Relaxed structures from a DFT study of a free-standing (101) film of 3 cation layers cut from tetragonal (P42/nmc) ZrO2; indexed on a 3.6 × 3.6 × 5.2 Å cell, with 4 × (O replaced by 2 F) on each face per 45 Å² cell

They can include metastable forms, forms that only their symmetry keeps from distorting, and reference structures, such as a clean host or a free molecule. Many lattices were held, and may come from another functional. Learned potentials proposed many of the starting structures, and made any amorphous part.

A film (16 F, 16 O and 12 Zr atoms), relaxed in r2SCAN+rVV10:
44
Lattice="7.1895 0 0 3.5947 6.3247 0 0 0 24.1" pbc="T T F"
F 5.405 1.644 7.015
F 1.788 1.918 7.286
F 3.205 4.128 7.384
F 7.582 4.128 7.398
F 7.286 0.248 8.196
F 3.503 0.261 8.197
F 5.402 3.743 8.599
Zr 5.393 1.499 8.882
Zr 1.797 1.494 9.111
Zr 3.586 4.726 9.134
Zr 7.199 4.749 9.143
F 8.979 3.619 9.438
O 3.693 2.27 9.704
O 7.092 2.229 9.755
O 8.989 5.936 9.804
O 5.39 5.838 9.897
O 3.588 4.449 11.202
O 7.189 4.453 11.195
O 1.824 1.666 11.422
O 5.36 1.609 11.599
Zr 3.595 2.539 12.015
Zr 7.176 2.491 12.016
Zr 5.39 5.685 12.081
Zr 8.999 5.731 12.08
O 7.218 0.29 12.496
O 3.568 0.23 12.678
O 5.398 3.775 12.893
O 8.979 3.771 12.897
O 3.593 2.39 14.195
O 7.185 2.286 14.294
O 9.086 5.986 14.346
O 5.287 5.95 14.393
F 7.193 4.605 14.655
Zr 3.592 0.405 14.984
Zr 5.397 3.498 14.962
Zr 8.975 3.48 14.952
Zr 7.186 0.401 15.218
F 3.583 4.478 15.514
F 1.892 1.638 15.895
F 5.287 1.649 15.896
F 5.788 4.089 16.712
F 8.582 4.088 16.699
F 7.195 6.3 16.806
F 7.175 0.266 17.085

A film (16 F, 16 O and 12 Zr atoms), relaxed in r2SCAN+rVV10:
44
Lattice="7.1895 0 0 3.5947 6.3247 0 0 0 25.3" pbc="T T F"
F 5.332 1.69 6.984
F 7.643 4.107 7.92
F 1.007 1.221 7.962
F 3.084 2.888 8.273
F 9.859 5.875 8.616
Zr 5.131 1.561 8.826
O 3.473 0.344 8.902
O 5.314 3.699 9.015
Zr 1.876 1.495 9.635
Zr 6.947 4.763 9.575
Zr 3.59 4.425 9.751
F 6.871 1.771 10.01
F 8.745 3.607 10.044
O 5.073 5.879 10.403
O 3.761 2.33 10.468
F 8.725 5.898 10.72
O 6.676 4.137 11.606
O 1.624 1.826 11.942
O 3.411 4.492 11.878
O 5.523 1.566 12.359
Zr 3.69 2.373 12.505
O 3.496 0.233 12.648
Zr 5.353 5.59 12.648
Zr 9.028 5.797 12.787
Zr 7.188 2.604 12.871
O 7.272 0.244 13.547
O 5.195 3.706 13.66
O 8.414 4.115 13.784
F 2.917 2.193 14.468
F 5.026 0.283 14.804
O 5.706 5.885 14.89
O 7.002 2.381 15.127
F 3.35 4.615 15.28
Zr 0.239 0.392 15.697
Zr 5.564 3.933 15.652
Zr 8.868 3.4 15.883
O 7.325 4.63 16.416
Zr 3.563 0.393 16.45
F 4.43 2.392 16.477
O 1.734 1.465 16.572
F 5.904 0.311 17.014
F 4.816 5.268 17.102
F 2.413 3.889 17.567
F 3.542 0.334 18.316
